Calculated properties

r²SCAN+rVV10 on r²SCAN geometries run on Rh (Fm-3m), cleavage through a sheet of V on Rh sites in the (111) plane, 4.0 V per nm² or 1 per 4 primitive cells of the plane, neutral cell, cut between atomic planes 2.19 Å apart (remark: not checked against measurements; r2SCAN probably overstates the clean faces' magnetism) finished: relaxed work of separation (both faces together) = 5.57 J/m²